Simulation summary

When WSrON2 (Pc) is calculated with r2SCANh, the computed band-gap energy is 2.0 eV. We ran HSE06 on Re5NbTe8 (P1) and found that its computed band-gap energy is 1.0 eV. We ran HSE06 on AuAgAs2Te2 (P-1) and found that its computed band-gap energy is 0.5 eV. When LuVIr2Sb2 (I-42d) is calculated with HSE06, the computed band-gap energy is 1.5 eV. When PdRe2O8 (P-4) is calculated with HSE06, the computed band-gap energy is 3.2 eV. When HfScBiSrO6 (Pc) is calculated with DD-RSH-CAM with spin-orbit coupling, the computed band-gap energy is 4.5 eV. We ran HSE06 on AlLaBa3SiO8 (Pc) and found that its computed band-gap energy is 6.0 eV. When Zr3C2Cl2 (P63mc) is calculated with r2SCAN, the computed band-gap energy is 0.0 eV.